- YScInN3 (P3m1): PBEsol Voigt–Reuss–Hill shear modulus 105.5 GPa, Young's modulus E in the Hill approximation 265.8 GPa, single-crystal elastic constant C11 353.4 GPa, single-crystal elastic constant C12 112.1 GPa, single-crystal elastic constant C13 97.48 GPa